Simulation summary

1. Ba2H2AtCl (P4mm): WC (remark: doubtful: it includes the strain energy of another functional's geometry) alloy formation enthalpy from the P4/nmm parent compounds BaHAt and BaHCl 29.41 meV/atom